1. MoO<sub>6</sub>RbSb (space group Imma, no. 74): r2SCAN r2SCAN high-frequency relative permittivity 4.63
2. SZn (space group R3m, no. 160): B3LYP calculated direct gap E<sub>g</sub>^dir 3.39 eV, density 3.89 g/cc, E<sub>hull</sub> (compound itself excluded from the hull) -682 meV atom⁻¹ [expt.: SZn (cubic, F-43m): band gap 3.68 eV (298 K); SZn (hexagonal, P63mc): density 3980 kg/m³ (298 K)]
3. Ag<sub>2</sub>GeMgTe<sub>4</sub> (space group I-4, no. 82), wavelength: 780, thickness: 2000, diameter: 20, bias: 3, gap: HSE06, bands: semilocal: a photodiode's simulation (drift-diffusion, with HSE06's gap and AMSET on r2SCAN's bands) photodiode cut-off frequency 7.71 GHz, QE at 780 nm 100 %, efficiency-bandwidth product 7.71 GHz, saturation photocurrent per unit area 409.2 A/cm²
4. Pd<sub>3</sub>Yb (space group Pm-3m, no. 221): r2SCAN density 12.07 g/cc, cohesive energy of the solid 4.32 eV per atom, DOS at E<sub>F</sub> 1.71 per eV per atom
5. CaFeOSe (space group Pnma, no. 62), temperature: 300, mass of: Se, mass: 16.0: Boltzmann equation in the hybrid HSE06, with Se's mass set to 16 average fractional linewidth Γ/ω at T = 300 K from the HSE06 phonon BTE with a fictitious mass for one atomic species 1.96 %, proportion of lattice thermal conductivity due to interband phonon tunnelling at 300 K (Boltzmann transport, HSE06, modified mass for one element) 3.34 %, HSE06-BTE ratio of four-phonon to total scattering for heat-conducting modes at T = 300 K, with the mass of one atomic species altered 6.5 %, MFP above which phonons carry half of the heat at 300 K (HSE06 Boltzmann transport, mass of one element altered) 58.4 nm
6. AsNiO<sub>3</sub> (space group P-31m, no. 162): r2SCAN+U with independent particles and r2SCAN+U's gap independent-particle electronic dielectric constant 4.30, absorption coefficient at 589 nm 0.00 per μm, photovoltaic efficiency limit for an absorber thickness of 30 nm 1.27 %
7. CdBe4Te5 (space group I-4): HSE06 formation enthalpy -0.49 eV per atom
8. N<sub>4</sub>Ti<sub>6</sub>Zn (10-19) (space group P6<sub>3</sub>/mmc, no. 194): r2SCAN E<sub>surf</sub> 2.17 J/m2